Simulation summary

The reaction SiH3(NiPr2) → SiH3* + NiPr2* (SiH3(NiPr2) = (diisopropylamino)silane) at a full inhibitor layer of butanethiol (bound by BuSH → C4H9S* + ½ H2; 5.7 per nm²), less one molecule per cell, on Ru (0001), bare (1.57 nm² cell) was studied in optB88-vdW//r²SCAN+rVV10 (remark: not checked against measurements; from a constrained structure, not a true saddle; the inhibitors move aside, over an unknown barrier), where its E$_{TS}$ relative to the separated reactants equals 2.32 eV, its activation energy E$_a$ referenced to the adsorbed state equals 3.08 eV and its shift of the transition-state energy by the inhibitor, inhibited less uninhibited surface, each at its best site equals 4.50 eV.

The reaction O-H* + MoCl5 → O-MoCl4* + HCl at a full inhibitor layer of 1,2,4-triazole (bound by triazole + OH* → C2H2N3* + H2O; 2.7 per nm²) on amorphous Al$_2$O$_3$ with 7.2 OH/nm² (1.11 nm² cell) was studied in r²SCAN+rVV10 (remark: not checked against measurements; one patch of a glass that a learned potential made; the slab has a lower form), where its E$_{TS}$ relative to the separated reactants equals -0.42 eV, its activation energy E$_a$ referenced to the adsorbed state equals 1.29 eV, its shift of the transition-state energy by the inhibitor, inhibited less uninhibited surface, each at its best site equals 0.90 eV, its ΔE$_{rxn}$ (separated reactants → adsorbed products) equals -1.31 eV and its reaction energy from the separated reactants to the separated products equals -0.94 eV.